First-principles data

crystal  space group  theory  B$_0$ [GPa]  lab value
BaAsP$_2$  P-1  HSE06  42  -
TiSc$_4$O$_4$Se$_4$  C2/m  PBEsol  88  -
Au$_4$Zr  I4/mmm  PET-OMAD-S (machine-learned potential)  154  -
In4Al2N3AsP2  R3  PET-OMat-S (machine-learned potential)  79  -
Sc$_6$Si$_2$C  Fm-3m  PET-MAD-S 1.6 (machine-learned potential)  93  -
Mo$_3$VTa$_8$  I4mm  MACE-MPA-0 (machine-learned potential)  232  -
KBr  R3m  r2SCAN  16  KBr (NaCl structure, Fm-3m): bulk modulus = 14.8 GPa (298 K, adiabatic)
ZnBi2O6  P-31m  MACE-MPA-0 (machine-learned potential)  107  -